Calculated properties

We ran AM05 on Sr$_{3}$Ca$_{3}$Pt$_{3}$AgAu$_{2}$ (C2, no. 5) and found that its calculated bandgap energy is 0.00 eV. When ordered Pt$_{2}$Ge$_{0.5}$Si$_{0.5}$ (P4/mmm, no. 123) is calculated with DFT (r2SCAN) (remark: without LO-TO splitting), the highest-frequency Γ mode without LO–TO splitting is 384 cm⁻¹. We ran HSE06+D3(BJ) on ZrPtS$_{2}$Se$_{2}$ (P-3m1, no. 164) and found that its E$_{form}$ is -1.15 eV/atom. When LaNiAl$_{4}$Ge$_{2}$ (R-3m, no. 166) (-2% biaxial strain in the (0001) plane) is calculated with MACE-MPA-0 (machine-learned potential) (remark: without LO-TO splitting), the highest-frequency Γ mode without LO–TO splitting is 301 cm⁻¹. We ran DFT-PBEsol on Cs$_{2}$Sb$_{2}$STe$_{2}$Se (P1, no. 1) and found that its direction-averaged hole mass m$_{h}$ (harmonic mean) is 1.045 m_0, its Hill-averaged shear modulus G$_{H}$ is 3.91 GPa, its VRH-averaged elastic modulus E is 10.33 GPa, its ν (Hill average) is 0.320 and its longitudinal sound velocity v$_{l}$ (polycrystalline) is 1.817 km s⁻¹. We ran DFT (r2SCAN) on In$_{2}$Al$_{2}$P$_{3}$As (R3m, no. 160) and found that its E$_{form}$ is -0.51 eV/atom. When 2H-niobium disulphide (+3% uniaxial strain along [11-20], other dimensions held) is calculated with HSE06+D3(BJ), the electronic density of states near the Fermi level (within about 0.2 eV) is 0.731 states/eV per atom, the E$_{strain}$ is 10.09 meV per atom and the uniaxial stress (+ tensile, − compressive) is 5.494 GPa. When Sr$_{2}$RuTlO$_{6}$ (Fm-3m, no. 225) is calculated with DFT (r2SCAN) (remark: not the ground state), the magnetization M is 0.30 Bohr magnetons per atom.